First-principles data

the adsorbate cyclo[C(CCH$_{3}$)CCCHCH] on a NiSi(111) slab with Ni and Si both in the terminating layer was studied in rev-vdW-DF2, where its shortest interfacial C–Si bond, adsorbate C to surface Si equals 1.88 Å, its shortest interfacial C–Ni bond, adsorbate C to surface Ni equals 2.10 Å and its longest carbon-carbon bond length in the adsorbate equals 1.50 Å. CH$_{3}$NCH$_{2}$* on Si-terminated NiSi$_{2}$(111) was studied in rev-vdW-DF2, where its shortest interfacial C–Si bond, adsorbate C to surface Si equals 1.98 Å, its shortest interfacial N–Si bond, adsorbate N to surface Si equals 1.76 Å, its longest intra-adsorbate C-H bond length equals 1.11 Å and its longest intra-adsorbate C-N bond length equals 1.47 Å. the Si-terminated C54-TiSi$_{2}$(111) surface with adsorbed cyclo[CH$_{2}$CHCHCHCHCH] was studied in rev-vdW-DF2, where its shortest interfacial C–Si bond, adsorbate C to surface Si equals 2.00 Å and its longest carbon-carbon bond length in the adsorbate equals 1.52 Å. atomic C adsorbed on Si-terminated CoSi2(111) precovered with 16.1 Si per nm² (periodic surface cell of 1.12 square nanometres) was studied in rev-vdW-DF2 (remark: the surface itself rearranges), where its shortest interfacial C–Si bond, adsorbate C to surface Si equals 1.88 Å.